Simulation summary

| Compound | Space group | System | Theory | Remark | Result |
|---|---|---|---|---|---|
| Ni₃SnN | Pm3̄m | +3% equibiaxial strain in (111) | vdW-DF3-opt2 | without LO-TO splitting | highest phonon wavenumber at q = 0 (without LO–TO splitting) 465 cm^-1 |
| NbMnRuIr | F-43m | +1% biaxial strain in the (111) plane, other dimensions held | HSE06 | - | magnetization M 1.24 μB per atom |
| Al₂B₃N₅ | R3m | pressure: 5 GPa | PBEsol | - | lowest optical phonon frequency at Γ (imaginary shown as negative) 132.7 cm^-1; direction-averaged lattice contribution to the thermal conductivity at 300 K 98.18 W m⁻¹ K⁻¹; κ_L perpendicular to c at 300 K 123.1 W m⁻¹ K⁻¹; isotopically pure lattice thermal conductivity κ_pure at 300 K, averaged over x, y and z 102.9 W m⁻¹ K⁻¹ |
| Cu₂In₂SeSTe₂ | C2 | - | PET-MAD-S 1.6+D3(BJ) (machine-learned potential) | - | formation energy from the elements -0.45 eV per atom |
| Pt₅Au | P4/mmm | - | EAM (force field) | without LO-TO splitting | highest phonon wavenumber at q = 0 (without LO–TO splitting) 153 cm^-1 |
| In₄HgSeTe₂ | P2/m | - | optPBE-vdW | doubtful: it includes the strain energy of another functional's geometry | formation energy from the elements -0.26 eV per atom |
| Ti₃NbPd₈ | Immm | - | r²SCAN+SOC | doubtful: it includes the strain energy of another functional's geometry | energy relative to the composition-weighted average of NbPd₂ and TiPd₂ in their I4/mmm forms -8.385 meV/atom |
| PtZnSi | F4̄3m | - | SG4 | - | formation energy from the elements -0.43 eV per atom |
| Nb₂IrCu | P4/mmm | - | r2SCAN | doubtful | average Fermi velocity 4.197 10⁵ m/s |
| Ti3Pt3GeSi2 | Imm2 | - | HSE12s | - | K_0 186 GPa |
| Pd₂Cu | I4/mmm | - | PBEsol | - | electron-phonon resistivity at 300 K 6.1 μΩ-cm |
| Hf3Zn2Ga | P4/mmm | - | PBEsol | - | formation energy from the elements -0.28 eV per atom |
| Sr₂Cu₂Zn | Immm | - | BEEF-vdW | doubtful: it includes the strain energy of another functional's geometry | formation energy from the elements -0.14 eV per atom |
| Zr₄SnPN₂ | P6̄m2 | - | r²SCAN+SOC | - | formation energy from the elements -1.44 eV per atom |
| RhBiS | P2₁3 | - | PET-OMAD-S (machine-learned potential) | without LO-TO splitting | highest phonon wavenumber at q = 0 (without LO–TO splitting) 308 cm^-1 |
| KNa2AuO2 | Pnnm | - | PBEsol | - | formation energy from the elements -1.09 eV per atom |